- AlN (10-10) covered by Ag<sub>3</sub>Sn (100): r2SCAN+rVV10 with HSE06 band edges (remark: this method failed a lab check: a barrier's change between two metals on one substrate) Schottky barrier height for electrons 2.99 eV, Schottky barrier height for holes 2.65 eV
- c-BN (110)/TiN interface: r²SCAN specific interface energy γ<sub>i</sub> 4.12 J/m2